First-principles data

PBEsol+U gives GdSn (Pm-3m) a density of states N(E) averaged over approximately E_F ± 0.2 eV of 1.109 states/eV per atom, an average band velocity magnitude at E_F of 4.326 10⁵ m/s, a spin polarisation of the electronic states near the Fermi level of 53.13 % and a maximum local spin moment of 7.061 Bohr magnetons.
r²SCAN+rVV10 predicts that Sn4Ag2Pd (C2/m, monoclinic) has a density of states N(E) averaged over approximately E_F ± 0.2 eV of 0.338 states/eV per atom.
r2SCAN predicts that CrFeCo4Al2 (R-3m) has a density of states N(E) averaged over approximately E_F ± 0.2 eV of 0.482 states/eV per atom, a spin polarisation of the electronic states near the Fermi level of 52.89 %, a Hill shear modulus of 116.2 GPa, an isotropic Young's modulus in the Voigt–Reuss–Hill (VRH) scheme of 293.6 GPa, an elastic tensor component C11 of 394.3 GPa and an elastic tensor component C12 of 131.0 GPa.
HSE06+D3(BJ) predicts that 3R-tantalum diselenide (R3m, rhombohedral) (at 2 GPa) has a density of states N(E) averaged over approximately E_F ± 0.2 eV of 0.597 states/eV per atom and an average band velocity magnitude at E_F of 3.678 10⁵ m/s.
LDA gives Ga3AlBSb5 (R3m) (+3% biaxial strain in the (0001) plane) a density of states N(E) averaged over approximately E_F ± 0.2 eV of 0.056 states/eV per atom.
PBEsol predicts that Ni2Fe2CoMn (P2/m, monoclinic) (remark: doubtful) has a density of states N(E) averaged over approximately E_F ± 0.2 eV of 1.252 states/eV per atom and a spin polarisation of the electronic states near the Fermi level of 32.14 %.
HSE06 gives Pb7Lu3 (Cmmm, orthorhombic) a density of states N(E) averaged over approximately E_F ± 0.2 eV of 0.403 states/eV per atom.
HSE06 predicts that SnGd2LaO (P4/mmm, tetragonal) (remark: not the ground state) has a density of states N(E) averaged over approximately E_F ± 0.2 eV of 0.665 states/eV per atom, a spin polarisation of the electronic states near the Fermi level of 34.73 % and a maximum local spin moment of 7.122 Bohr magnetons.
LDA gives TiHf2Se6 (C2/m, monoclinic) a density of states N(E) averaged over approximately E_F ± 0.2 eV of 0.118 states/eV per atom.
LDA gives PdHf3 (Pm-3n, cubic) a density of states N(E) averaged over approximately E_F ± 0.2 eV of 1.138 states/eV per atom.
OFR2 predicts that TiN (P-6m2) has a density of states N(E) averaged over approximately E_F ± 0.2 eV of 0.517 states/eV per atom, an average band velocity magnitude at E_F of 2.895 10⁵ m/s, a spin polarisation of the electronic states near the Fermi level of 43.04 % and a maximum local spin moment of 0.546 Bohr magnetons.
PBEsol gives Sc4La2As2S (Cm, monoclinic) a density of states N(E) averaged over approximately E_F ± 0.2 eV of 0.970 states/eV per atom.
r2SCAN predicts that Ga2Al3MnY3 (P-62m, hexagonal) (on the lattice of Y3MnAl3Si2) has a density of states N(E) averaged over approximately E_F ± 0.2 eV of 0.386 states/eV per atom, a spin polarisation of the electronic states near the Fermi level of -52.29 % and a maximum local spin moment of 3.245 Bohr magnetons.
OFR2 gives SnPd5 (C2/m, monoclinic) a density of states N(E) averaged over approximately E_F ± 0.2 eV of 0.603 states/eV per atom.
LDA gives ditantalum nitride (P-31m, trigonal) (+1.2% uniaxial strain along [1-100]) a density of states N(E) averaged over approximately E_F ± 0.2 eV of 0.362 states/eV per atom.
PBEsol predicts that CrMnPd6 (P4/mmm) has a density of states N(E) averaged over approximately E_F ± 0.2 eV of 1.292 states/eV per atom, a spin polarisation of the electronic states near the Fermi level of 35.87 %, a maximum local spin moment of 3.799 Bohr magnetons, a magnetocrystalline anisotropy energy (positive for an easy axis) of 0.057 meV atom⁻¹, a volumetric magnetocrystalline anisotropy K_mc (positive for easy axis, negative for easy plane) of 0.645 MJ/m³ and an orbital moment of the most magnetic element of 0.021 Bohr magnetons.
PBEsol gives AlTlFe (I4mm, tetragonal) a density of states N(E) averaged over approximately E_F ± 0.2 eV of 0.998 states/eV per atom, an average band velocity magnitude at E_F of 1.902 10⁵ m/s, a spin polarisation of the electronic states near the Fermi level of -61.70 %, a maximum local spin moment of 1.364 Bohr magnetons, a volumetric magnetocrystalline anisotropy K_mc (positive for easy axis, negative for easy plane) of 0.951 MJ/m³ and an orbital moment of the most magnetic element of 0.056 Bohr magnetons.
LDA gives PtAuBi2 (P-3m1) a density of states N(E) averaged over approximately E_F ± 0.2 eV of 0.451 states/eV per atom, an average band velocity magnitude at E_F of 6.624 10⁵ m/s, a Hill shear modulus of 24.06 GPa, an isotropic Young's modulus in the Voigt–Reuss–Hill (VRH) scheme of 67.12 GPa, an elastic tensor component C11 of 132.9 GPa and an elastic tensor component C12 of 99.76 GPa.
rev-vdW-DF2 predicts that PtNbS2Se2 (Pm, monoclinic) (at 1 GPa) has a density of states N(E) averaged over approximately E_F ± 0.2 eV of 0.502 states/eV per atom.
PBEsol predicts that Cu3SbTe4 (I-42m, tetragonal) (+3% biaxial strain in the (001) plane, other dimensions held) has a density of states N(E) averaged over approximately E_F ± 0.2 eV of 0.418 states/eV per atom, an elastic strain energy of 17.20 meV atom⁻¹ and an avg. in-plane stress (+ = tension) of 3.240 GPa.
LDA predicts that 3R-niobium disulfide (R3m, rhombohedral) (+1% uniaxial strain along [11-20]) (remark: doubtful: the average over energy may be far from the value at the Fermi level itself, and can even change the other way) has a density of states N(E) averaged over approximately E_F ± 0.2 eV of 0.894 states/eV per atom.
HSE06 gives hafnium sesquioxide (C2/m, monoclinic) (-0.75% uniaxial strain along [010]) a density of states N(E) averaged over approximately E_F ± 0.2 eV of 0.246 states/eV per atom.
r2SCAN gives Sn2Ni3Cu3 (Pm, monoclinic) (+1.2% biaxial strain in the (010) plane) a density of states N(E) averaged over approximately E_F ± 0.2 eV of 0.477 states/eV per atom, an elastic strain energy of 2.719 meV atom⁻¹ and an avg. in-plane stress (+ = tension) of 2.762 GPa.
WC predicts that Ru2V3 (P4/mmm, tetragonal) (-1% biaxial strain in the (110) plane) has a density of states N(E) averaged over approximately E_F ± 0.2 eV of 1.120 states/eV per atom.
AM05+SOC gives B2 TaRu (Pm-3m) (at 3 GPa) a density of states N(E) averaged over approximately E_F ± 0.2 eV of 1.500 states/eV per atom and an average band velocity magnitude at E_F of 3.430 10⁵ m/s.
HSE06 gives Zr2HgGa (P4/mmm) (on the lattice of Zr2HgAl) a density of states N(E) averaged over approximately E_F ± 0.2 eV of 0.486 states/eV per atom and an average band velocity magnitude at E_F of 6.271 10⁵ m/s.
sX-LDA gives YPd (Cmcm) a density of states N(E) averaged over approximately E_F ± 0.2 eV of 0.634 states/eV per atom and an average band velocity magnitude at E_F of 5.205 10⁵ m/s.
r2SCAN predicts that TiAg (Pm-3m) (on the lattice of TiCo) has a density of states N(E) averaged over approximately E_F ± 0.2 eV of 1.508 states/eV per atom, an average band velocity magnitude at E_F of 2.959 10⁵ m/s, an elastic tensor component C11 of 298.2 GPa, an elastic tensor component C12 of 375.3 GPa and an elastic tensor component C44 of 102.7 GPa.
LDA (VWN) gives CoIrHf6 (I4/mmm, tetragonal) a density of states N(E) averaged over approximately E_F ± 0.2 eV of 1.082 states/eV per atom, a spin polarisation of the electronic states near the Fermi level of -7.18 % and a maximum local spin moment of 0.380 Bohr magnetons.
LDA+U gives Fe3GeO4 (I-42m, tetragonal) (at 1.5 GPa) (remark: not the ground state) a density of states N(E) averaged over approximately E_F ± 0.2 eV of 0.375 states/eV per atom, a spin polarisation of the electronic states near the Fermi level of -100 % and a maximum local spin moment of 3.845 Bohr magnetons.
M06-SX gives InCuPdTi (F-43m, cubic) a density of states N(E) averaged over approximately E_F ± 0.2 eV of 0.280 states/eV per atom and an average band velocity magnitude at E_F of 5.098 10⁵ m/s.
HSE06 predicts that Nb3Cr (Immm) has a density of states N(E) averaged over approximately E_F ± 0.2 eV of 0.736 states/eV per atom, an average band velocity magnitude at E_F of 4.803 10⁵ m/s and a total energy with respect to the C2/m structure of 7.01 meV atom⁻¹.